Calculated properties

Task: estimate the rev-vdW-DF2 result for AlH2(Me-amd) adsorbed on Cu(111) (Me-amd: N,N'-dimethylacetamidinate) (remark: some starts fell apart, so it may be short-lived).
Answer: maximum Al-H bond length within the adsorbate 1.75 Å

Q: What does PBEsol ΔSCF on r2SCAN+rVV10 geometries give for a C atom (bonded to 3 H and C; one of 2 alike) of intact adsorbed acetylacetone (enol) on clean (110) surface of tantalum (coverage 0.81 × 10¹⁴ cm⁻²) (remark: not checked against measurements)?
A: The core-level C 1s binding-energy shift (relative to C bonded to 3 H and C in gaseous Hacac, a mean over 2 such atoms, after adding the adsorbate-free surface's work function) is -1.17 eV.

Q: What does r2SCAN+rVV10 give for the reaction Si-O + NH3 → Si-NH2 + H-O of one molecule with one Si-O bond in amorphous CaMgSi2O6 (at one 1.68 Å bond picked as typical, with the attacked Si bonded to 4 O, and the leaving O to 2 Si and 1 Mg at angles of 96° and 126° to the bond, before the molecule comes) (remark: a learned potential made the glass)?
A: The partial charge of the attacked silicon from Bader analysis is 3.22 e and the Bader charge on the leaving O atom is -1.66 e.

Task: estimate the DFT-HSE06 result for a Si vacancy with 4 added H atoms near the Si4O5N2/Si(001) interface (depth in Si = 1.0 Å, relative to interface 1) (remark: one site in one model).
Answer: net spin polarization N↑ − N↓ in charge state 0 0.00 Bohr magnetons

Task: estimate the rev-vdW-DF2 with HSE06 band edges result for Bi on P's site in zinc-blende BP (F-43m) (with the pure elements as reservoirs) (remark: not converged with the cell's size; not checked against measurements).
Answer: defect formation energy at mid-gap 4.10 eV and thermodynamically stable charge state at E_F = E_VBM + E_g/2 0.00 e

Q: What does DD-r2SCAN give for the (S_{O}–As_{Si}) defect complex in low quartz (silicon(IV) oxide) (most stable configuration of each charge state) (remark: not checked against measurements)?
A: The V_rel (q = 0) is 31.3 Å³.

Q: What does HISS give for Ta_{i} in α-aluminum(III) oxide (spin magnetic moments of 2 and 1 μB in charge states -1 and -2, respectively, metastable in charge state -1) (remark: one charge is never the lowest (negative U))?
A: The ΔQ in the one-dimensional configuration coordinate diagram (-1/-2) is 2.07 amu^½ Å and the maximum displacement of any atom between the q = -1 and q = -2 geometries is 0.17 Å.

Task: estimate the RPBE//rev-vdW-DF2 result for the reaction Rh(MeCp)(chd)* → Rh(chd)* + (MeCp)* on Rh(100) (chd: 1,3-cyclohexadiene) (remark: the path may rise further; only an estimate, as no saddle converged).
Answer: energy of the activated complex relative to the reactant in the gas phase 0.38 eV

Task: estimate the HSE06 ΔSCF result for an O atom (bonded to 2 Si at 1.62 to 1.63 Å with an angle of 143°; 4.3 Å from the defect's centre; 0.6 Å into the amorphous SiO2 from the interface) at a Si vacancy with added 2 H (charge 0; 3.4 Å into the Si from the interface) in a stack of Si(001) with an overlayer of SiO2 (model 3) (remark: atoms' shifts narrowly missed their lab check; one small model of the interface).
Answer: O 1s CLS vs. the same atom with the defect absent -0.02 eV

Task: estimate the LC-ωPBE-D3(BJ)/SMD//B3LYP-D4 result for aqueous-phase Si–C scission by HF2⁻ in the SiF3-C(SiH3)3 cluster model of SiC or SiCO (1 M etchant, 3 more waters treated explicitly, associative channel) (remark: this method missed its lab check; rough, as its top isn't a saddle).
Answer: Gibbs energy of activation at 25 °C taken as the largest increase from the reactants or any preceding minimum 100.8 kJ/mol and log₁₀(k_TST/s⁻¹) per bond (25 °C, [etchant] = 1 M) -4.9

Task: estimate the rev-vdW-DF2//r2SCAN+rVV10 result for the ligand transfer F* + AlCl(CH3)2 → Cl* + AlF(CH3)2, which hands Cl to a top Al atom (originally bonded to 6 F; already with 1 Cl in place of as many F) on α-AlF3(01-12) at its sixfold-coordinated site (1.92 nm² supercell) (remark: not checked against measurements; the ligand ends on another atom).
Answer: reaction energy at infinite separation of both reactants and products 0.10 eV

Q: What does DFT-r2SCAN give for an In atom (bonded to 6 O; 2.70 Å from the defect) at an O vacancy with one H 2.2 Å away (charge -1; as H on metal; the missing O was bonded to 4 In; the metals nearest to the vacant site are In at 1.8 Å, In at 2.0 Å, In at 2.4 Å, In at 2.6 Å and In at 3.7 Å) in non-crystalline In–Ga–Zn oxide with [In]:[Ga]:[Zn] = 3:1:1 (remark: not checked against measurements; a learned potential made the glass; it may ionize in a larger cell; metals trap two of the electrons, and in HSE06 such forms are almost never as stable as charge +1; without the cell's charged background, about 0.2 eV higher per unit of positive charge; with the core hole its sign may differ)?
A: The initial-state In 1s core-level shift (CLS) from the mean In binding energy in the defect-free film is -0.36 eV and the initial-state chemical shift of the In 1s XPS binding energy from the same atom's defect-free value is 0.08 eV.